DFT results

WC gives Ba2LaNbO6 (I4/m) (remark: doubtful: it includes the strain energy of another functional's geometry) a formation energy of -3.09 eV per atom.

PBEsol+D3 gives trigonal Cd3Hg3Se5Te (#156) a formation energy of -0.33 eV per atom.

r²SCAN gives Rb2NaCdF6 (Fm-3m) a formation energy of -2.55 eV per atom.

r2SCAN+rVV10 gives trigonal PtPbPO6 (#149) a formation energy of -1.34 eV per atom.

GAM gives tetragonal Ca2OPo (#129) a formation energy of -1.77 eV per atom.

r²SCAN gives orthorhombic Sr2MnO3 (#71) a formation energy of -2.67 eV per atom.

r2SCAN+rVV10 predicts that rhombohedral In3Al2P4Bi (#160) has a formation energy of -0.30 eV per atom.

PET-OMat-S (machine-learned potential) gives hexagonal La2Zn2GeSn (#187) a formation energy of -0.65 eV per atom.